First-principles data

We ran r²SCAN+rVV10 shifted to the HSE06 gap on monoclinic Tl3NpPu2Te6 (No. 12) and found that its 589 nm refractive index along an indicatrix axis inclined at 45° to b is 3.04, its refractive index (589 nm, 21° from c) is 3.14 and its refractive index at 589 nm for light polarized at 44° to a is 3.30. We ran r²SCAN shifted to the HSE06 gap on rhombohedral CePa2O7 (No. 166) and found that its real part of the refractive index at 589 nm with the electric field perpendicular to c is 2.39 and its nc(589 nm) is 2.49. When orthorhombic Rb2HgTiS4 (No. 70) is calculated with r²SCAN+rVV10 shifted to the HSE06 gap, the refractive index n along [100] at λ = 589 nm is 2.35, the refractive index at 589 nm for light polarized along b is 2.27 and the nc(589 nm) is 2.27. We ran r²SCAN+rVV10 shifted to the HSE06 gap on orthorhombic Cs3NbSe4 (No. 62) and found that its refractive index n along [100] at λ = 589 nm is 2.30, its refractive index at 589 nm for light polarized along b is 2.32 and its nc(589 nm) is 2.30.